First-principles data

1. SnHgRb2Te4 in I-42m: derived from AMSET without the carriers' screening of phonons (r2SCAN's bands fitted to HSE06's, with spin-orbit coupling), and from the phonons' Boltzmann equation (r2SCAN) peak p-type ZT at 600 K with the lattice thermal conductivity scaled from 300 K 0.751
2. GaCuSeS in I2_12_12_1: derived from AMSET without the carriers' screening of phonons (r2SCAN's bands fitted to HSE06's, with spin-orbit coupling), and from the phonons' Boltzmann equation (r2SCAN) peak p-type ZT at 600 K with the lattice thermal conductivity scaled from 300 K 0.327
3. MgZnS2 in I-42d, temperature: 300: derived from AMSET without the carriers' screening of phonons (r2SCAN's bands fitted to HSE06's, with spin-orbit coupling), and from the phonons' Boltzmann equation (r2SCAN+rVV10) peak p-type ZT at 600 K with the lattice thermal conductivity scaled from 300 K 0.108
4. chalcopyrite ZnSiAs2 in I-42d: derived from AMSET without the carriers' screening of phonons (r2SCAN's bands fitted to HSE06's, with spin-orbit coupling), and from the phonons' Boltzmann equation (r2SCAN+rVV10) peak p-type ZT at 600 K with the lattice thermal conductivity scaled from 300 K 0.181